Computed values

When BaCaAg3 [Cmcm] is calculated with r2SCAN, the V_zz at the Ba nucleus is 0.55 ×10²¹ V/m², the Ba-site field-gradient asymmetry parameter is 0.74, the modulus of the barium nuclear quadrupole coupling e²Qq/h is 3.13 MHz, the highest ν_NQR(Ba) is 1.70 MHz, the V_zz at the Ca nucleus is 0.32 ×10²¹ V/m² and the Ca-site field-gradient asymmetry parameter is 0.77.

When monoclinic C2MnS4Ta4 [P2/m, no. 10] is calculated with r2SCAN, the V_zz at the Mn nucleus is -2.38 ×10²¹ V/m², the Mn-site field-gradient asymmetry parameter is 0.73, the modulus of the manganese nuclear quadrupole coupling e²Qq/h is 19.0 MHz and the highest ν_NQR(Mn) is 5.25 MHz.